Computed values

| compound | symmetry | functional | refractive index at long wavelengths | electronic permittivity | refractive index at 589 nm | birefringence at long wavelengths | birefringence at 589 nm | Abbe number |
|---|---|---|---|---|---|---|---|---|
| C$_{18}$H$_{17}$N$_{3}$OS | No. 2 | r2SCAN+rVV10 shifted to the HSE06 gap | 1.87 | 3.49 | 1.94 | 0.541 | 0.651 | 14 |
| CsNiTiOF$_{5}$ | No. 74 | r2SCAN+U shifted to the HSE06 gap | 1.68 | 2.83 | 1.72 | 0.247 | 0.292 | 27 |